Simulation summary

According to r²SCAN, orthorhombic Fe6NiPt intermetallic in Cmmm has an absorptive part of the interband relative permittivity at 3 eV of 14 and an absorptive part of the interband relative permittivity at 5 eV of 6.1. According to r2SCAN+U, triclinic Na4Ni5O10 (sodium nickel oxide) in P-1 has a density-of-states mass of conduction electrons of 9.7 m_0, a N_c at room temperature of 7.6e+20 per cm³, a gap to the next-higher conduction band in the same spin channel of 0.03 eV, a hole eff. mass of 8.0 m_0, a valence band DOS mass of 12 m_0 and a 300 K effective density of valence-band states N_V of 1.1e+21 per cm³. At the r2SCAN + SOC level, orthorhombic difluorophenol in P212121 shows a r2SCAN+SOC band gap of 4.51 eV. At the r²SCAN level, trigonal Cr2Al intermetallic in P-3m1 shows an absorptive part of the interband relative permittivity at 0.5 eV of 8.3, an absorptive part of the interband relative permittivity at 0.75 eV of 26, an absorptive part of the interband relative permittivity at 1 eV of 29, an absorptive part of the interband relative permittivity at 1.25 eV of 24, an absorptive part of the interband relative permittivity at 1.5 eV of 21 and an absorptive part of the interband relative permittivity at 2 eV of 28.